First-principles data

Q: What does TPSS give for a neutral W-on-Pt antisite (site 2 of 5) in WRhPt14 (P4/mmm) (32-atom cell)?
A: The average DOS within approximately ±0.4 eV of the Fermi level is 1.143 states/eV per atom.

Q: What does r2SCAN give for the (010) surface plane of BaRh2In5 (Immm) (film 19.5 angstroms in thickness)?
A: The average nearest-neighbor distance ⟨d_NN⟩ is 2.751 Å, the extent of the slab's atomic coordinates along the surface normal is 18.44 Å and the separation of the closest pair of atoms is 2.559 Å.

Task: estimate the vdW-DF2 result for α-Zn3V2O8 (remark: doubtful: it includes the strain energy of another functional's geometry).
Answer: heat of formation -2.2 eV per atom

Task: estimate the r2SCANh result for cadmium on the tellurium site in α-TeO2 (P41212) (1 of 16 replaced).
Answer: calculated maximum bandgap in the neighbourhood of the Fermi energy 2.812 eV and calculated E_gap (HOMO-LUMO) 0.203 eV
Experimentally, undoped TeO2 (P41212) has an optical gap of 3.5 eV.

Task: estimate the LDA result for Ti2Mo2S7Te (P3m1).
Answer: average DOS within approximately ±0.4 eV of the Fermi level 0.396 states/eV per atom, spin polarization ratio near the Fermi energy 3.81 % and maximum site-projected spin moment 0.308 Bohr magnetons

Q: What does r2SCAN give for a slab model of the (101) surface of Mn3N2 (~11 Å thick, outermost Mn replaced by Cd)?
A: The vacuum work function is 3.8 eV.

Task: estimate the HISS result for the (110) surface plane of La2AgCu (P4/mmm) (film 13.1 angstroms in thickness).
Answer: calculated band-gap energy 0.0 eV

Task: estimate the r2SCAN result for the neutral hydrogen interstitial in Ca2MgAu3Al4 (P-4m2) (relative to the pure elements, supercell of 30 atoms).
Answer: formation enthalpy -0.2 eV

Task: estimate the HSE06 result for Pt8In (I4/mmm) (remark: doubtful: it includes the strain energy of another functional's geometry).
Answer: heat of formation -0.2 eV per atom

Q: What does optB88-vdW give for a neutral tellurium vacancy (next to 3 Zr) in Zr3TaTe8 (R-3m) (relative to the pure elements, supercell of 24 atoms) (remark: doubtful: it includes the strain energy of another functional's geometry)?
A: The formation enthalpy is 3.1 eV.

Task: estimate the sX-LDA result for RbAlSbH (R3m).
Answer: calculated band-gap energy 2.0 eV

Q: What does PBEsol give for Hf4TeSe3 (C2)?
A: The enthalpy of mixing ΔH_mix from the I41md end members HfSe and HfTe is 42.01 meV/atom.

Q: What does rev-vdW-DF2 give for the (100) surface of CsRbPdSe2 (Imm2) (3.8 Å film)?
A: The ionization energy is 3.4 eV.

Task: estimate the r2SCAN result for Ga5PAs4 (I-4m2).
Answer: volume 22 A^3/atom

Q: What does mBEEF give for the (010) surface plane of Mg5VO6 (C2/m) (film 13.4 angstroms in thickness) (remark: doubtful: it includes the strain energy of another functional's geometry)?
A: The surface formation energy is 2.4 J m-2.

Task: estimate the HISS result for Mg7ReC12 (Cm) (far configuration) (remark: doubtful).
Answer: total magnetic moment per cell 0.500 Bohr magnetons and maximum site-projected spin moment 0.344 Bohr magnetons

Q: What does r2SCAN give for hafnium on the yttrium site in a sheet of Y2CI2 (1 of 14 replaced)?
A: The lattice parameter along the a axis is 3.853 Å, the vertical height h between the lowest and highest atoms is 6.991 Å, the average distance from the dopant site to its 3 nearest neighbors is 2.289 Å and the change in the in-plane area per atom is -1.196 %.

Q: What does rVV10 give for a neutral selenium vacancy (site 1 of 2) in Zn4Se3Te (Pmm2) (relative to the pure elements, supercell of 32 atoms)?
A: The formation enthalpy is 2.2 eV.

Q: What does r2SCAN give for SrSiAs2 (I-42d)?
A: The volume is 25 A^3/atom.

Task: estimate the optB88-vdW result for Mg2ZrO4 (C2/m).
Answer: calculated maximum bandgap in the neighbourhood of the Fermi energy 3.980 eV and calculated E_gap (HOMO-LUMO) 3.980 eV

Task: estimate the r2SCAN+D4 result for the (11-20) surface plane of MgLa3Al2 (P-3m1) (film 8.0 angstroms in thickness).
Answer: vacuum work function 3.3 eV

Task: estimate the r2SCAN+rVV10 result for the (110) surface of Ta3Nb4Mn (P4/mmm) (11.3 Å film).
Answer: vacuum work function 4.7 eV

Q: What does r2SCAN+SOC give for boron on the nitrogen site in Z-phase NbCrN (1 of 8 replaced)?
A: The substitutional energy is 2.3 eV.

Task: estimate the PET-OMat-S (machine-learned potential) result for NaAlSe2 (I-42d).
Answer: lowest optical phonon frequency at Γ (imaginary shown as negative) 57.39 1/cm